Compound & Space group & Case & Functional & Remark & Result \\
\hline
TiSi (titanium monosilicide) & #62 & Ca atom occupying a Si lattice site & RPBE on r2SCAN geometries & not checked against measurements & solution energy (against bulk Ca and bulk Si) 4.96 eV \\
an extra Ti atom in amorphous LaAlO3 & - & charge +3, Fermi level at mid-gap, mean over cells' lowest sites & PBEsol on r2SCAN geometries & not checked against measurements; a learned potential made the glass & solution energy (against bulk Ti) -2.69 eV; solution energy (against a free Ti atom) -8.51 eV \\
IrSi (iridium monosilicide) & #62 & Li atom occupying a Si lattice site & optB86b-vdW on r2SCAN geometries & not checked against measurements & solution energy (against bulk Li and bulk Si) 1.86 eV \\
ZrB2 & P6/mmm & Cr on Zr's site, rich limits set by the pure elements or spontaneous vacancies, ignoring other compounds & r²SCAN & not checked against measurements; may not be converged with the cell's size & solution energy (Zr-rich, Cr from bulk Cr) 3.39 eV; solution energy (B-rich, Cr from bulk Cr) 0.19 eV \\
PtAl2 (platinum dialuminide) & #225 & Mo atom occupying an Al lattice site, element-rich limits at μi = μi(pure element) or where a vacancy formation energy reaches zero, other compounds neglected & PBEsol on r2SCAN geometries & not checked against measurements & solution energy (Pt-rich, Mo from bulk Mo) 1.09 eV; solution energy (Al-rich, Mo from bulk Mo) 2.39 eV \\
TiC (titanium(IV) carbide) & #225 & Ca atom occupying a Ti lattice site & RPBE on r2SCAN geometries & not checked against measurements & solution energy (against bulk Ca and bulk Ti) 5.50 eV \\
ZrSi2 (zirconium disilicide) & #63 & La atom occupying a Si lattice site, lowest-energy inequivalent site & PBEsol on r2SCAN geometries & not checked against measurements & solution energy (against bulk La and bulk Si) 3.58 eV \\
Ru2Al3 & I4/mmm & interstitial S, most stable site, S next to 2 Al and 4 Ru, S taken from H2S with release of H2 & r²SCAN & not checked against measurements & solution energy (without zero-point energy) 2.48 eV; solution energy (with zero-point energy) 2.42 eV \\